Simulation summary

ordered Al0.25In0.75As (space group P-43m) / PET-MAD-S 1.6 (machine-learned potential) / S-wave velocity of the polycrystalline material 2.336 km/s / θ_D from elastic constants 259.0 K
Cs2Ni2PdSe4 (space group C2/m) / SevenNet-0 (machine-learned potential) / S-wave velocity of the polycrystalline material 1.057 km/s / θ_D from elastic constants 115.8 K
TiMo2WGe8 (space group Pm) / PET-MAD-S 1.6 (machine-learned potential) / S-wave velocity of the polycrystalline material 3.407 km/s / θ_D from elastic constants 447.0 K
ordered Cd0.8Zn0.2Se0.2S0.8 (space group Cm) / PET-OMAD-S (machine-learned potential) / S-wave velocity of the polycrystalline material 1.953 km/s / θ_D from elastic constants 226.5 K